{"compound": "HfGe2N4", "space_group": "No. 160", "method": "HSE06@PBE", "calculated bandgap [eV]": 2.1}
{"compound": "Sc-Ta-Ag-Ga compound ScTaAg2Ga2", "space_group": "No. 26", "method": "r²SCAN", "calculated bandgap [eV]": 0.0}